DFT results

A sheet of SnTeS4 (P2/m) (1-layer slab) was studied in r2SCAN+D3(BJ), where its calculated band gap equals 1.02 eV. The (11-20) surface plane of TiCdTeO6 (P312) (thickness t = 5.2 Å) was studied in r2SCAN, where its calculated band gap equals 2.45 eV.